Simulation summary

| crystal | space group | functional | ΔEf [eV atom⁻¹] |
|---|---|---|---|
| orthorhombic AlGaLiSc | Pmmm, #47 | r²SCAN+SOC | -0.42 |